DFT results

chlorine on Si sites in the tetragonal MoSi2(110) / N-terminated WC-type TaN(0001) coincidence interface, solute on an Si site, 0.6 Å from the interface, 0.71 nm²/solute, 4:9 matched surface cells, rotated 0.1°, TaN strained by 2.8%/2.5% / r²SCAN (remark: not checked against measurements; an idealized interface, with no sites tried inside the TaN) / segregation energy relative to a substitutional site in bulk MoSi2 (negative = favorable segregation): -1.96 eV
Si substituting for Mo at the coincidence interface of tetragonal MoSi2(110) with Si-terminated 3C-SiC(111), Γ = 1/0.71 nm⁻² (antisite atoms), 4:9 surface-cell registry, azimuthal rotation 0.1°, SiC strained -2% and -2.3% / PBEsol (remark: not checked against measurements; an idealized interface, with no sites tried inside the SiC) / impurity segregation energy at the most favourable site with respect to a substitutional lattice site in bulk MoSi2 (negative = exothermic): -2.93 eV
Cl on the Si site at the tetragonal MoSi2(110)/Ru(0001) coincidence interface, A = 1.24 nm² per solute, coincidence lattice of 7:19 surface meshes, azimuthal rotation 4.2°, Ru strained by 1.6% and 1.3% / PBEsol (remark: not checked against measurements; an idealized interface, with no sites tried inside the Ru) / impurity segregation energy at the most favourable site with respect to a substitutional lattice site in bulk MoSi2 (negative = exothermic): -1.44 eV